Computed values

Crystal & Symmetry & System & Method & Remark & Total spin moment per cell [μ_B] & Maximum spin magnetic moment on a single atom [μ_B] \\
\hline
Ba$_2$VN$_3$ & Cmcm & neutral vacant nitrogen site (5-fold site), 36-atom cell & PBEsol & doubtful: the moment doesn't fit the electron count, so bands are partly filled on this k-mesh & 0.613 & 0.075 \\
Al$_2$Ti$_2$GeO$_9$ & C2/m & neutral interstitial lithium, 56-atom cell & r2SCAN+rVV10 & doubtful: the cell isn't fully relaxed & 1 & 0.282 \\
CaCrF$_5$ & C2/c & yttrium atom occupying a calcium lattice site, 1 in 4 & r2SCAN+rVV10 & - & 13 & 2.634 \\
Sb$_4$Te$_3$ & R$\bar{3}$m & vanadium atom occupying an antimony lattice site (6-fold site), 1 in 16 & r2SCANh & doubtful: the moment doesn't fit the electron count, so bands are partly filled on this k-mesh & 2.75 & 2.594 \\
inverse spinel NiAl$_2$O$_4$ & Imma & neutral aluminum-on-nickel antisite defect, 28-atom cell & r²SCAN & - & 5 & 1.527 \\
LiCaAs & P4/nmm & neutral Ca-on-Li antisite, 24-atom cell & HSE06 & doubtful: a missing or small moment may come from starting with too little spin, or none & 0.000 & 0.000 \\
beta-KBH$_4$ & - & tin atom occupying a boron lattice site, 1 in 8 & PBEsol & - & 1 & 0.035 \\
melilite-type K$_2$CoV$_2$O$_7$ & - & nitrogen atom occupying an oxygen lattice site (next to 2 V), 1 in 14 & r²SCAN & - & 7 & 2.703 \\